DFT results

formula & symmetry & case & functional & E$_{vac}$ − E$_{CBM}$ [eV] \\
\hline
NaLiSiH$_6$ (110) & F$\bar{4}$3m, cubic & thickness t = 7.5 Å & PBE+D3(BJ) & 2.9 \\